Calculated properties

LAK on r2SCAN geometries run on InGaZnO₄ (amorphous, quench rate = 3 K/ps), In atom (bonded to 6 O; 2.71 Å from the defect) at interstitial H (charge -1; as a hydroxyl; nearest metals Ga at 2.4 Å, Zn at 2.5 Å, Zn at 2.6 Å, In at 2.7 Å and In at 2.8 Å) (remark: such values missed their lab check, which had only other elements; a learned potential made the glass; metals trap two of the electrons, and in HSE06 such forms are almost never as stable as charge +1; includes a lasting rearrangement of the glass) finished: indium-115 quadrupolar coupling C_Q = 106 MHz
optB88-vdW//rev-vdW-DF2 run on reaction Ru(dmpd)2* + O* → Ru(dmpd)* + CH3C(CH2)CHC(CH2)(CH3)O* on Ru(10-15), dmpd: 2,4-dimethylpentadienyl (remark: this method puts whole depositions too far uphill) finished: reaction energy for separately adsorbed reactants and products = -0.64 eV
r2SCAN on r2SCAN+rVV10 geometries run on am-Al₂O₃ with a surface OH concentration of 7.2 per nm², reacted CO2 (turned into CHO3 (with OH from the slab, on Al)), 0.90 nm⁻² coverage (remark: one small patch, and a learned potential made the glass; the surface is metastable, as it has a lower form; other products may be lower) finished: adsorption-induced vacuum level shift ΔE_vac (relative to the surface without adsorbate) = 0.03 eV
DFT-PBEsol run on orthorhombic intermetallic CaAg (Cmcm) (remark: not checked against measurements) finished: ħ²ω_p² (Drude, E ∥ a) = 18.7 eV², (ħω_p,b)² = 19.7 eV², squared Drude plasma frequency (ħω_p)² along c = 35.0 eV²
PBEsol ΔSCF on r2SCAN+rVV10 geometries run on pristine NiAl(110), surface Al atom (bonded to 6 Ni and 2 Al, and to N of the adsorbate; 0.2 Å above the adsorbate-free surface's top heavy atom) beside intact adsorbed HNMe2, 1.08 nm⁻² coverage (remark: its lab check passed, but had no case like this) finished: ΔBE(Al 2p3/2) vs. the substrate peak = 0.30 eV
r2SCAN with spin–orbit coupling run on LaPt2Si2 (P4/nmm), r2SCAN structure finished: specific Sharvin conductance, (001) plane = 0.232 ×10¹⁵ S/m², specific Sharvin conductance, (100) plane = 0.624 ×10¹⁵ S/m², specific Sharvin conductance, (110) plane = 0.622 ×10¹⁵ S/m², specific Sharvin conductance, (101) plane = 0.581 ×10¹⁵ S/m², specific Sharvin conductance, (111) plane = 0.598 ×10¹⁵ S/m²
r2SCAN+rVV10//rev-vdW-DF2 run on decomposition of adsorbed CH₃NCH to adsorbed CH₃N and adsorbed CH on Al/Co-terminated CoAl(110) (remark: the same calculation in rev-vdW-DF2 missed its lab check; the slab's lower magnetic state isn't used) finished: forward activation barrier from the adsorbed reactant = 1.11 eV
transition-state theory on r2SCAN+rVV10 run on amorphous SiO2 with 4.1 OH per nm², reaction [C5H7O2]* + MoO2Cl2 → Cl* + [C5H7O2]MoO2Cl* at a full inhibitor layer of acetylacetone (enol) (bound by Hacac → C5H7O2* + H*; 0.7 per nm²), 1.45 nm² cell, gas at 10 Pa (remark: not checked against measurements; one patch of a glass that a learned potential made; the product can fall back, so it assumes a further step that takes 1 s; the slab has a lower form; with estimated vibrations) finished: log10 of the net rate per site in s⁻¹ at 250 °C, ignoring competing reactions = -19.0, log10 of the net rate per site in s⁻¹ at 400 °C, ignoring competing reactions = -17.8, log10 of the net rate per site in s⁻¹ at 550 °C, ignoring competing reactions = -17.0
RPBE//r2SCAN+rVV10 run on LaF3(0001), reaction La(CH3)* + F* + CH4(g) → La(CH3)2* + HF(g) at a top La atom (originally bonded to 9 F), 1.33 nm² cell (remark: not checked against measurements) finished: ligand-uptake reaction energy = 3.14 eV
binary-encounter-Bethe (BEB) theory on Hartree-Fock orbitals with an ωB97M-V threshold run on gaseous SiPhF2, name: difluoro(phenyl)silicon (remark: not checked against measurements) finished: k_ion (Maxwellian electrons, k_BT = 2 eV) = 4.6e-16 m³/s, k_ion (Maxwellian electrons, k_BT = 3 eV) = 3.2e-15 m³/s, k_ion (Maxwellian electrons, k_BT = 5 eV) = 1.9e-14 m³/s, k_ion (Maxwellian electrons, k_BT = 10 eV) = 1e-13 m³/s
transition-state theory on r2SCAN+rVV10 run on bare (001) face of TiSi₂ in the C54 structure (Strukturbericht notation), reaction Ru(tmm)(CO)3 → Ru(tmm)(CO)2* + CO* (Ru(tmm)(CO)3 = tricarbonyl(trimethylenemethane)ruthenium) at a full inhibitor layer of butylphosphonic acid (bound by BuPO3H2 → PC4H10O3* + H*; 3.8 per nm²), less one molecule per cell,, at a gas pressure of 10 Pa, in a 1.57 nm² simulation cell (remark: not checked against measurements; a surface atom is drawn up, over an unknown barrier; from a constrained structure, not a true saddle; the product can fall back, so it assumes a further step that takes 1 s; the slab has a lower form; with estimated vibrations) finished: log10 of the net rate per site in s⁻¹ at 150 °C, ignoring competing reactions = -16.2, log10 of the net rate per site in s⁻¹ at 250 °C, ignoring competing reactions = -16.0, log10 of the net rate per site in s⁻¹ at 350 °C, ignoring competing reactions = -15.9
B3LYP-D4/C-PCM run on first activated complex formed when an aqueous HF₂⁻ ion breaks the silicon–oxygen bond of the SiO₂ model compound Si(OH)₃-OSiH₃, 3 further explicit waters, etchant at 1 mol/L, associative path; at this point: Si-F forms and H transfer finished: Si–O distance to the leaving group = 1.674 Å, imaginary frequency (absolute value) = 171 cm^-1, incipient Si–F bond length = 2.186 Å, bond angle between the attacking and departing groups = 176 deg
r2SCAN-D4//ωB97X-D3(BJ) run on gaseous IrOF4⁺, singlet, cation of: tetrafluorooxoiridium finished: S–T gap E_triplet − E_singlet (without ZPVE) = 0.33 eV
scalar-relativistic ωB97M-V run on isolated neutral F–As atom pair, lowest state found, classical two-body scattering using the repulsive portion of V(R), COM collision energy (remark: not checked against measurements) finished: transport cross section at 100 eV = 2.56 Å², transport cross section at 300 eV = 1.56 Å², transport cross section at 1000 eV = 0.734 Å², transport cross section at 3000 eV = 0.331 Å²
CCSD(T)//ωB97X-D3(BJ) run on gas-phase dissociative ionization e⁻ + ZrCl3(SMe) → ZrCl2(SMe) + Cl⁺ + 2 e⁻ (remark: not checked against measurements) finished: thermochemical threshold E_th(0 K) = 17.90 eV
CCSD(T)//ωB97X-D3(BJ) run on electron-induced loss of a singly charged chlorine cation from gas-phase IrCl₃Br leaving neutral IrCl₂Br and 2 free electrons (remark: not checked against measurements; a ground state's spin is unsure) finished: thermochemical threshold E_th(0 K) = 15.00 eV
DD-PBE0 run on H_i in a-In-Ga-Zn-O (In:Ga:Zn = 10:1:1), averaged across samples (remark: a learned potential made the glass; not checked against measurements; some of its traps are shallow in r2SCAN, and may ionise in a larger cell) finished: E_c − E(+1/-1), lowest-energy site for each charge state = -0.81 eV
DD-PBE0 run on N_O in amorphous In-Ga-Zn-O (In:Ga:Zn = 5:1:6), threefold O site in the pristine host, with Ga at 1.82 Å and In at 2.15 and 2.16 Å (remark: a learned potential made the glass; not checked against measurements, and a related check on crystals missed; one site in one model; may include the glass's own relaxation) finished: E_c − ε(1+/1-) = 0.49 eV, ε(1+/1-) − E_v = 2.47 eV
DFT-r2SCAN run on hexagonal zinc oxide (ZnO) (P6₃mc), IDB*-type inversion domain boundary on the (101̄0) plane, ε_zz = +3% (z ∥ plane normal), enthalpy at the corresponding fixed σ_zz (remark: not checked against measurements) finished: fault energy per unit area = 130 mJ/m²
r2SCAN on HSE06 geometries run on monoclinic HfO2 (P21/c), interstitial Li, charge 0, spin 1/2, about C1 symmetry, nucleus: Hf with 7 O at 2.05 to 2.26 Å, 5.62 Å from the atom with the most spin (remark: this charge is never the stable one) finished: spin density integrated over the atom's Voronoi cell = 0.012 electrons
r2SCAN+rVV10 run on freestanding (011)-oriented nonpolar Pbcn ZrO₂ thin film with a thickness of 8 cation layers, bare slab, Miller indices for a 5.0 × 5.6 × 5.2 Å cell (remark: not checked against measurements) finished: total energy of the corresponding bulk phase relative to the bulk m-phase (P21/c) = 142.5 meV per cation
DFT (LDA) run on boron-doped wurtzite GaN (16.7% of cation sites), (0001) film, biaxial strain ε = -1%, one Ga₄₀B₈N₄₈ quasirandom cell, no domain walls (remark: not checked against measurements) finished: piezoelectric coefficient e31 = -0.56 C/m2, piezoelectric coefficient e15 = -0.33 C/m2, effective thin-film piezoelectric coefficient e31,f = -0.47 C/m2
r2SCAN+rVV10 run on Mg in place of Al paired with Hf in place of Al at the 180° domain wall on (21-30) in wurtzite AlN, an IDB* with a kink every 2½ cells, whose step moves those kinks, charge 0, defect at (0.333, 0.667, 0) and (-0.333, 0.333, -0.5) of the non-polar parent's cell, one defect per 82 Å² of wall finished: min. Hf bond length (preferred domain) = 2.00 Å, Bader charge of Hf in its preferred domain = 2.33 e
r2SCAN+rVV10 run on tetragonal ZrO₂:Ba,Nb (P42/nmc, 3.12% Ba and 6.25% Nb relative to all cations), σ = 0, single SQS configuration, Zr₂₉Nb₂BaO₆₄ (remark: the tetragonal cell is distorted, and is tetragonal only on average) finished: crystallographic density = 6.068 g/cm³